Task: estimate the OFR2 result for a Mg-on-Ag substitution in monoclinic silver tricyanomethanide (AgC$_{4}$N$_{3}$) in Cm, No. 8 (1 out of 4) (remark: doubtful).
Answer: total spin moment m$_{s}$ of the cell 0.333 μ_B and largest single-site spin moment (m$_{max}$) 0.041 μ_B

Task: estimate the HISS result for Nb4Ru in C2/m.
Answer: calculated VBM–CBM gap 0.0 eV